Computed values

[r2SCAN] Al2Cr2S5 (P-3m1, no. 164): volume per atom = 20 Å3/atom